Simulation summary

Crystal	Space group	Case	Method	Frequency below which heat is carried (50%) [cm-1]	Frequency below which heat is carried (90%) [cm-1]
Ba2SrO3	Fddd	absolute temperature 300 K	r²SCAN	41	202
La3FeAlS7	P63	absolute temperature 300 K	r²SCAN	33	114
Ca3AlN3	P21/c	at 300 K	r²SCAN	73	238
K2Mn3(HPO3)4	R-3m	at 300 K	r2SCAN+U	65	156
tetragonal bismuthyl bromide	-	absolute temperature 300 K	r2SCAN+rVV10	49	269
Ca3SF3	R-3	absolute temperature 600 K	r²SCAN	75	164
Zn2Ni3O8	P63mc	absolute temperature 600 K	r2SCAN+U	79	282
Ba3Ru2O9	R-3c	absolute temperature 600 K	r²SCAN	41	146
CuBSeS	Cc	absolute temperature 300 K	r²SCAN	46	96
type-II clathrate silicon	-	absolute temperature 600 K	r²SCAN	71	160
manganese(II) metaphosphate	C2/c	absolute temperature 300 K	r2SCAN+U	95	480
Pd2P2O7	C2/c	at 300 K	r²SCAN	49	138